First-principles data

HSE run on P on In's site near the interface of Al2O3 on In-terminated InP(001), 8.6 Å into the InP from interface 2, the lower cation-terminated (001) face of InP against Al2O3, at a site bonded to 4 P (remark: one site in one model; this method missed its lab check) finished: isotropic P-31 hyperfine coupling of the atom with the most spin at charge state +1 = 792.2 MHz